Simulation summary

crystal; system; theory; remark; overall reaction energy per removed atom [eV]
HfF4(100) with one added HfF4 unit; reaction Hf* + 4 F* + 3 HCOOH(g) → HfF(HCOO)3(g) + 3 HF(g) at the added Hf atom (originally bonded to 6 F), 1.52 nm² cell; HSE06-D3(BJ)//r2SCAN+rVV10; r2SCAN+rVV10 missed its lab check on which materials etch; 2.17
α-AlF3(01-12), six-coordinated site; reaction Al* + 3 F* + HBr(g) → Al vacancy + AlF2Br(g) + HF(g) at a top Al atom (originally bonded to 6 F), 1.92 nm² surface cell; RPBE//r2SCAN+rVV10; r2SCAN+rVV10 missed its lab check on which materials etch; 3.51